First-principles data

| compound | symmetry | functional | result |
|---|---|---|---|
| ErTb2Tl3Se6 | C2/m, monoclinic | r2SCAN+rVV10 | centroid of the occupied Se 4p PDOS (E_VBM = 0) -2.73 eV |
| BaGa2Se2S2 | Cccm | r2SCAN+rVV10 | centroid of the occupied Se 4p PDOS (E_VBM = 0) -1.70 eV; S 3p orbital occupancy per atom 4.8; centroid of the occupied S 3p PDOS (E_VBM = 0) -1.97 eV |
| In2MnSeS3 | P1, triclinic | r2SCAN+rVV10 | centroid of the occupied Se 4p PDOS (E_VBM = 0) -2.21 eV; S 3p orbital occupancy per atom 4.8; centroid of the occupied S 3p PDOS (E_VBM = 0) -2.54 eV |
| antimony sulfide iodide (SbSI) | Pnma, orthorhombic | r2SCAN+rVV10 | centroid of the occupied I 5p PDOS (E_VBM = 0) -1.84 eV |
| ScY3Rb4Te8 | R-3m, rhombohedral | r2SCAN+rVV10 | centroid of the occupied Te 5s PDOS (E_VBM = 0) -10.13 eV; Te 5p orbital occupancy per atom 4.9; centroid of the occupied Te 5p PDOS (E_VBM = 0) -1.76 eV |
| Rb2NaBiCl6 | P21/c | r2SCAN+rVV10 | centroid of the occupied Cl 3p PDOS (E_VBM = 0) -1.42 eV |
| Zn2GeAs4 | Pnma, orthorhombic | r²SCAN | centroid of the occupied As 4s PDOS (E_VBM = 0) -11.00 eV; As 4p orbital occupancy per atom 3.8; centroid of the occupied As 4p PDOS (E_VBM = 0) -3.35 eV |
| InLaK2I6 | R3, rhombohedral | r2SCAN+rVV10 | centroid of the occupied In 5s PDOS (E_VBM = 0) -2.61 eV; In 5p orbital occupancy per atom 1.0; I 5p orbital occupancy per atom 5.4; centroid of the occupied I 5p PDOS (E_VBM = 0) -1.86 eV |
| BiLa3Te3 | R-3, rhombohedral | r2SCAN+rVV10 | centroid of the occupied Bi 6p PDOS (E_VBM = 0) -1.07 eV; Te 5s orbital occupancy per atom 1.7; centroid of the occupied Te 5s PDOS (E_VBM = 0) -10.63 eV; Te 5p orbital occupancy per atom 4.5; centroid of the occupied Te 5p PDOS (E_VBM = 0) -2.33 eV |
| BaAg2SiS4 | I222 | r²SCAN | centroid of the occupied S 3p PDOS (E_VBM = 0) -3.66 eV |
| LuRbCs2Cl6 | Fm-3m, cubic | r2SCAN+rVV10 | centroid of the occupied Lu 4f PDOS (E_VBM = 0) -2.14 eV; Cl 3p orbital occupancy per atom 5.6; centroid of the occupied Cl 3p PDOS (E_VBM = 0) -0.87 eV |
| Tl2AgZnBr5 | Cmc21 | r2SCAN+rVV10 | centroid of the occupied Zn 3d PDOS (E_VBM = 0) -6.85 eV; Br 4p orbital occupancy per atom 5.5; centroid of the occupied Br 4p PDOS (E_VBM = 0) -2.57 eV |
| PaMnBr6 | R-3, rhombohedral | r2SCAN+U+rVV10 | centroid of the occupied Br 4p PDOS (E_VBM = 0) -3.37 eV |
| Rb2CaCeS4 | P2/m | r2SCAN+rVV10 | centroid of the occupied S 3p PDOS (E_VBM = 0) -1.18 eV |
| La2BaGe2S8 | Cc, monoclinic | r2SCAN+rVV10 | centroid of the occupied Ge 4s PDOS (E_VBM = 0) -9.69 eV; Ge 4p orbital occupancy per atom 2.2; S 3p orbital occupancy per atom 4.7; centroid of the occupied S 3p PDOS (E_VBM = 0) -1.84 eV |
| Ga3I2Br | Cmcm, orthorhombic | r2SCAN+rVV10 | centroid of the occupied Br 4p PDOS (E_VBM = 0) -3.69 eV |